Simulation summary

gaseous Ir(CO)(N2), name: carbonyl(dinitrogen)iridium by G0W0@ωB97X-D3(BJ)//ωB97X-D3(BJ) (remark: not checked against measurements) -> binding energy of occupied level 13 (counted from the highest, with levels of like energy grouped) 34.7 eV, binding energy of occupied level 14 (counted from the highest, with levels of like energy grouped) 35.6 eV
AlRu [Pm$\bar{3}$m, No. 221], I at an interstitial site, I pushes one Al aside and takes its lattice position, HI/H$_2$ atmosphere at 1 bar of each gas, barring compound formation by RPBE on rescaled r2SCAN geometries (remark: not checked against measurements; the lowest interstitial has a host atom off its site, which may take a high barrier to reach; the small cell strains the interstitial, raising its energy) -> log10 of the solubility in I atoms per host atom (100 °C) -118.1, log10 of the solubility in I atoms per host atom (400 °C) -67.6, log10 of the solubility in I atoms per host atom (800 °C) -44.1
Bi$_3$SbTe$_6$ [R$\bar{3}$m, No. 166], As-on-Te substitution, ordered alloy, 3-fold Bi-coordinated 6c site, mean host bond length 3.07 Å by r2SCAN+rVV10 -> Bader charge of the As atom (defect charge -1) -0.50 e
reaction HCOOH* → HCO* + OH* on Ru(0001) precovered with 2.9 tmm per nm², 1.02 nm² cell, tmm: trimethylenemethane by harmonic transition-state theory on r2SCAN+rVV10//rev-vdW-DF2 (remark: the same calculation in rev-vdW-DF2 missed its lab check on clean surfaces' barriers) -> log10 of the forward rate constant in s⁻¹ (200 °C) 10.9, log10 of the forward rate constant in s⁻¹ (300 °C) 11.3, log10 of the forward rate constant in s⁻¹ (400 °C) 11.6
α-quartz GeO$_2$ [P3$_1$21, No. 152], complex formed by an Al-on-Ge substitution and a P-on-Ge substitution, minimum-energy configuration at every charge state by r²SCAN (remark: the supercell may bias an open shell's anisotropy; not checked against measurements) -> lowest principal value of the elastic dipole (positive if it expands the crystal) (charge +1, Fermi level at the valence band top) -3.0 eV, middle principal value of the elastic dipole (positive if it expands the crystal) (charge +1, Fermi level at the valence band top) -2.3 eV, highest principal value of the elastic dipole (positive if it expands the crystal) (charge +1, Fermi level at the valence band top) 0.5 eV
amorphous In-Ga-Zn oxide (In:Ga:Zn = 1:1:4), O atom (of a hydroxyl; neighbours Zn at 1.97 Å (which has 5 O), Zn at 2.07 Å (5 O), Zn at 2.09 Å (5 O); H at 0.970 Å; 0.97 Å from the defect) at interstitial H (charge +1; as a hydroxyl; nearest metals Zn at 2.4 Å, Zn at 2.4 Å, Zn at 2.5 Å, Zn at 2.7 Å and In at 2.7 Å) by r2SCAN with a full core hole (remark: such values missed their lab check; a learned potential made the glass) -> shift of the onset of the O K-edge absorption (relative to the same atom without the defect) 1.75 eV, shift of the centroid of the O K-edge absorption (relative to the same atom without the defect) 0.70 eV
ferroelectric t-KNbO$_3$(001) (P4mm) between (001)-oriented iron plates with no voltage across them, 17-cation-plane film with KO terminations, bcc Fe matched to the film in-plane lattice, sharp interfaces, single domain, planes counted along the polarization direction by r2SCAN+rVV10 (remark: not checked against measurements) -> mean cation Bader charge in cation plane 1 0.78 e, mean cation Bader charge in cation plane 2 2.85 e, mean cation Bader charge in cation plane 3 0.83 e, mean cation Bader charge in cation plane 4 2.87 e, mean cation Bader charge in cation plane 5 0.83 e, mean cation Bader charge in cation plane 6 2.87 e
α-cristobalite SiO$_2$ (101) with silanol number α$_{OH}$ = 4.9 nm⁻² (single silanols), Ta atom (in C6H20N4Ta; bonded to 4 N, and to O of the surface) of the adsorbed product of the step O-Ta(NMe2)4* + NH3 → O-Ta(NH2)(NMe2)3* + HNMe2 (earlier: Ta(NMe2)5 binds at O-H and loses NMe2 as HNMe2), θ = 0.61 nm⁻² by PBEsol ΔSCF on r2SCAN+rVV10 geometries (remark: its lab check passed, but had no case like this; its calibration, in a metal, may not carry over; the product may have lower forms; less sure for a transition metal in a compound) -> core-level Ta 4f7/2 binding energy (from the vacuum level of the adsorbate-free surface, calibrated to one measured line) 30.16 eV
atomic nitrogen incorporated interstitially just below the Si-terminated (10$\bar{1}$2) facet of NbSi$_2$, N: 1.0 at./nm², strongest-binding site ≤ 2.15 Å deep by BEEF-vdW on rescaled rev-vdW-DF2 geometries (remark: the same calculation in rev-vdW-DF2 missed its lab check on pure metals) -> absorption energy (N taken from gaseous NH3 minus 3/2 H2, negative if exothermic) 1.13 eV, energy relative to N on the surface 1.41 eV
alpha-Al$_2$O$_3$, complex formed by a C-on-Al substitution and a Zr-on-Al substitution, charge -1, spin 1/2, about C1 symmetry, nucleus: Al with 6 O at 1.81 to 2.04 Å, 3.13 Å from the atom with the most spin by PBEsol on HSE06 geometries (remark: this charge is never the stable one) -> quadrupole coupling eQVzz/h of ²⁷Al 3.65 MHz, net spin on the atom (in its Voronoi cell) 0.008 electrons
Ga(CH$_3$)$_2$Br···BBr$_2$CH$_3$ product complex formed by gas-phase ligand exchange between Ga(CH$_3$)$_3$ and BBr$_3$, S = 0 by ωB97X-D3(BJ) -> Ga-C distance (bond that the reaction breaks) 4.02 Å, Ga-C Mayer bond order (bond that the reaction breaks) 0.00, B-Br distance (bond that the reaction breaks) 2.12 Å, B-Br Mayer bond order (bond that the reaction breaks) 0.82, Ga-Br distance (bond that the reaction forms) 2.52 Å, Ga-Br Mayer bond order (bond that the reaction forms) 0.50
perovskite-type BaTiO$_3$ co-doped on the Ti sublattice with 1 Al and 1 Nb per 8 formula units, zero-stress geometry with Cm symmetry, lowest-energy atomic arrangement found, axes chosen so that a$_{pc}$ ≤ b$_{pc}$ ≤ c$_{pc}$ by GGA-PBEsol (remark: not checked against measurements) -> lattice constant a 3.981 Å, lattice constant b 3.981 Å, lattice constant c 3.989 Å, volume per formula unit 63.23 Å³, mean bond angle at the anions that join octahedra 175.2 degrees, largest deviation of a cell angle from 90° 0.1 degrees
Y interstitial in a-Si$_3$N$_4$, q = +1, midgap Fermi level, mean over the most stable site in each supercell by r²SCAN (remark: not checked against measurements; a learned potential made the glass; the guest binds to a flaw of the glass in some cells; the glass settled further in some cells) -> solution energy (against bulk Y) -1.95 eV
a 3-atom Nb cluster on Pt(111), lowest form found, unreacted with the surface by RPBE (remark: the same calculation in r2SCAN+rVV10 missed its lab check) -> binding energy per atom against isolated adatoms (positive if bound) -0.49 eV, energy to detach one atom as an isolated adatom -0.55 eV, energy per atom relative to the bulk metal 0.35 eV, binding energy per atom against free atoms (positive if bound) 6.04 eV
hydroxylated w-ZnO(0001) with 5.6 bridging OH nm⁻², reaction O-ZnCl* + H2O → O-Zn(OH)* + HCl (co-reactant's ligand exchange; following O-H* + ZnCl2 → O-ZnCl* + HCl; the grafted Zn is bonded to one O and one OH of the surface), 1.08 nm² surface cell by rev-vdW-DF2//r2SCAN+rVV10 (remark: r2SCAN+rVV10 missed its lab check on barriers; a higher saddle may lie on the way; a lower path may exist; other bonds change too; the barrier may be largely the molecule's release from another site; the polar slab has an unscreened field; the products lie above the transition state; the reference surface relaxed to a lower form; the saddle covers only part of the step; the surface rearranged as it relaxed) -> activation barrier (from the adsorbed state) 1.05 eV, transition-state energy (relative to the separated reactants) -0.31 eV, overall barrier (largest rise from any state to a later one, desorption included) 2.28 eV
hydroxylated anatase TiO$_2$(001) at a terminal OH coverage of 4.7 nm⁻², surface O atom (bonded to H and Ti, and to Zr of the adsorbate; donating an H bond to O; 0.1 Å below the adsorbate-free surface's top heavy atom) beside reacted Zr(NMe2)4 (turned into C8H26N4Zr (with H2 from the slab, on O)), θ = 0.78 nm⁻² by r2SCAN+rVV10 (remark: the real surface's full reconstruction is left out; other products may be lower) -> bond length O-H 0.99 Å, bond length O-Ti 1.90 Å, bond length O-Zr (to the adsorbate) 2.37 Å, hydrogen-bond length from H to its acceptor (donated to O) 1.94 Å
the reaction Zr(CH3)Cp2Cl* + H* → ZrCp2Cl* + CH4* on Al-terminated D023-ZrAl3(110) by rev-vdW-DF2 (remark: this method missed its lab check; a lower minimum lies just before the saddle) -> activation barrier from the separately adsorbed reactants 0.64 eV
OH⁻/N(CH$_3$)$_4$⁺ etching of the Si-H bond of the SiH(GeH$_3$)$_2$-H cluster (model for SiGe) in water, 1 M pre-complexed etchant, +3 explicit H2O, associative route by ωB97M-V/SMD//B3LYP-D4 (remark: this method missed its lab check; rough, as its top isn't a saddle) -> Gibbs energy barrier at 25 °C (largest rise from the reactants or any minimum reached first) 61.4 kJ/mol, log10 of the Eyring rate per bond in s⁻¹ (25 °C, 1 mol/L of preassociated etchant) 2.0
bare CoSi2(111), ending in a Si-Co-Si trilayer, ordered monolayer of the amine C8H19N (R-NH2 → RNH2*, R = octyl), 5.47 molecules/nm², 2 per cell by rev-vdW-DF2 (remark: this kind of calculation missed its lab check; not every molecule is bonded to the surface) -> monolayer thickness (from the uncoated surface's top atom to the molecules', not counting H) 10.7 Å
pre-reaction complex for the gas-phase abstraction reaction WCl$_5$ + GeH$_3$ → WCl$_4$ + GeH$_3$Cl, triplet spin state by ωB97X-D3(BJ) -> net spin population on the first reactant's atoms 1.11
aqueous [Sn(C3H2O4)2(H2O)2], octahedral, singlet, ligand bound by 4 carboxyl O; ligand, in any protonation state: malonate by ωB97M-V/SMD//B3LYP-D4 with no outer waters -> HOMO energy -10.429 eV, LUMO energy (may be a diffuse state) 0.105 eV, continuum solvation energy -276.4 kJ/mol, dipole moment 16.92 D
hydrogenated amorphous silicon carbonitride (a-SiCN:H, 21 at.% H, Si$_{46}$N$_{32}$C$_{26}$H$_{28}$ cell), reaction Si-N + HCl → Si-Cl + H-N of one molecule with one Si-N bond, at one 1.71 Å bond picked for a low transition state and as typical, with the attacked Si bonded to 1 H and 3 N, and the leaving N to 1 H and 2 Si at angles of 92° and 131° to the bond, at the transition state by r2SCAN+rVV10 (remark: the glass is a bond-switching model; the highest of 2 saddles; the attacked bond doesn't fully break) -> Bader charge of the attacked Si 2.96 e, Bader charge of the leaving N -1.90 e, Bader charge of the molecule's Cl -0.58 e, Bader charge of the transferred H 0.43 e
indium gallium oxide (amorphous, 1 In per 1 Ga), In atom (bonded to 5 O; 3.98 Å from the defect) at an O vacancy with one H 3.2 Å away (charge -1; as H on metal; the missing O was bonded to 3 In and 1 Ga; the metals nearest to the vacant site are Ga at 1.7 Å, In at 1.8 Å, In at 2.5 Å, Ga at 3.6 Å and Ga at 3.7 Å) by LAK on r2SCAN geometries (remark: such values missed their lab check, which had only other elements; a learned potential made the glass; metals trap two of the electrons, and in HSE06 such forms are almost never as stable as charge +1) -> quadrupole coupling C_Q of ¹¹⁵In -373 MHz
diffusion of the pair of substitutional Al and a vacancy on Si sites along the Σ5 (310)[001] symmetric tilt grain boundary in fluorite NiSi2 by r²SCAN (remark: not checked against measurements) -> segregation energy from the same defect in bulk NiSi2 (negative if bound) 0.46 eV
thermal Ni(iPr-dad)2/O$_2$/CH$_3$OH ALD process for Ni on Ni(111), doses: 10 Pa for 2 s then 100 Pa for 10 s then 100 Pa for 10 s, with 5 s purges, iPr-dad: 1,4-diisopropyl-1,4-diazabutadiene by a mean-field microkinetic model on r2SCAN+rVV10//rev-vdW-DF2 (worse than guessing on published processes) (remark: this model missed its lab check; the model has no sink for the precursor's carbon, so any that stays limits growth; saturation is unsure, as dense layers rebuild the surface; self-limited growth, with solid C favoured) -> net Ni growth per cycle (200 °C) 0.34 atoms/nm²
uncovered MgO(100) substrate, one impact of a neutral 25 eV Ar atom, incident along the normal, aimed at a point 0.1 Å from the highest Mg atom, on a line that passes 0.10 Å from Mg at the top and 0.09 Å from O 2.1 Å below the top, slab at 0 K, depths below the host's highest atom, negative above it by r2SCAN molecular dynamics (remark: one trajectory, not a mean) -> distance from the projectile to its nearest atom (at 61.1 fs) 2.23 Å, distance from the projectile to its nearest atom (at 83.2 fs) 2.24 Å, distance from the projectile to its nearest atom (at 100.2 fs) 2.66 Å, distance from the projectile to its nearest atom (at 115.2 fs) 3.07 Å, distance from the projectile to its nearest atom (at 130.1 fs) 3.48 Å, distance from the projectile to its nearest atom (at 145.1 fs) 4.01 Å
aqueous cleavage of the Si-O bond of Si(CH=CH2)(CH3)2-OSiH3 (a cluster model of a silylated oxide or low-k film) by OH⁻, extra explicit waters: 3, etchant: 1 M, mechanism: associative by ωB97M-V/SMD//B3LYP-D4 (remark: this method missed its lab check) -> gas-phase electronic part of the Gibbs energy barrier at 25 °C -61.4 kJ/mol, continuum solvation part of the Gibbs energy barrier at 25 °C 56.4 kJ/mol, zero-point part of the Gibbs energy barrier at 25 °C 10.4 kJ/mol, thermal enthalpy part of the Gibbs energy barrier at 25 °C -2.9 kJ/mol, entropic (-TΔS) part of the Gibbs energy barrier at 25 °C 60.9 kJ/mol
reaction Ir(MeCp)(chd)* → Ir(MeCp)* + chd* on Ir(211) precovered with 1.6 (MeCp) per nm², 1.82 nm² cell, chd: 1,3-cyclohexadiene by optB88-vdW//rev-vdW-DF2 (remark: the same calculation in rev-vdW-DF2 missed its lab check on clean surfaces' barriers; an adsorbate's ring lies on the surface, and has nearly left its metal) -> activation barrier from the adsorbed reactant 1.19 eV
wurtzite Al0.67Sc0.33N with Zn on 8.33% of the cation sites and Ti on 8.33% of the cation sites, stress-free, one quasi-random Al24Sc16Ti4Zn4N48 cell by HSE06 on r2SCAN+rVV10 geometries (remark: this method missed its lab check) -> calculated band gap (counting any defect levels) 2.89 eV
gas-phase reaction [ZnMeI]2 → 2 ZnMeI by a collision-limit estimate on ωB97M-V//PBE0-D3(BJ) (remark: not checked against measurements) -> log10 of an upper bound on the high-pressure rate constant in s⁻¹ (200 °C) 10.7, log10 of an upper bound on the high-pressure rate constant in s⁻¹ (300 °C) 11.8, log10 of an upper bound on the high-pressure rate constant in s⁻¹ (400 °C) 12.6
the aqueous cleavage of the Si-Si bond of SiH(OSiH3)2-SiH3 (a cluster model of silicon's native oxide) by HF with H3O⁺, 3 further explicit waters, etchant at 1 mol/L, its parts already together, associative path by r2SCAN-D4/SMD//B3LYP-D4 (remark: this method missed its lab check) -> Gibbs energy of the reactant complex relative to the separated reactants (25 °C) 37.0 kJ/mol, Gibbs energy of the first transition state relative to the separated reactants (Si-F forms and 2 H transfers, 25 °C) 66.1 kJ/mol, Gibbs energy of the intermediate relative to the separated reactants (adduct, 25 °C) 61.8 kJ/mol, Gibbs energy of the second transition state relative to the separated reactants (Si-Si breaks and H transfer, 25 °C) 125.6 kJ/mol, Gibbs energy of the product complex relative to the separated reactants (25 °C) -97.0 kJ/mol
AlCTa$_2$ [P6$_3$/mmc, No. 194], Zr diffusion by exchange with a vacancy, starting from Zr_Al + V_Al, lowest-energy pair with Zr moved to the Ta site by optB86b-vdW on r2SCAN geometries (remark: not checked against measurements; activation energies built on it missed their lab check) -> migration barrier (within the (001) plane) 1.25 eV, top of the highest hop in which the guest moves (above the lowest guest-vacancy pair) 1.25 eV